Simulation summary

Within r2SCAN, an O atom (bonded to 3 Ga; 3.52 Å from the defect) at interstitial H (charge -1; as a hydroxyl; nearest metals Ga at 2.3 Å, Ga at 2.5 Å, Ga at 2.6 Å, Ga at 2.9 Å and Ga at 3.2 Å) in Ga2O3 (amorphous) (remark: such values missed their lab check; a learned potential made the glass; metals trap two of the electrons, and in HSE06 such forms are almost never as stable as charge +1; includes a lasting rearrangement of the glass) is found to have an electric quadrupole coupling constant C_Q of the O-17 nucleus of 5.58 MHz and an EFG asymmetry parameter η of 0.57.